r2SCAN predicts that ZnO (F-43m) has a binding energy of a hydrogen-like donor of 32.3 meV, an orbital radius of a hydrogen-like donor of 23.8 Å and a static permittivity that screens a point charge of 9.3.